ordered YIn0.5Al0.5O3 [No. 146] by DFT (PBE) (remark: doubtful) => harmonic average of the effective mass of holes over crystal directions 2.229 mₑ
ordered Mg0.5Zn0.5GeO3 [No. 146] by r2SCAN meta-GGA => harmonic average of the effective mass of holes over crystal directions 2.279 mₑ, frequency of the highest optical mode at Γ in the computed cell 710.0 cm⁻¹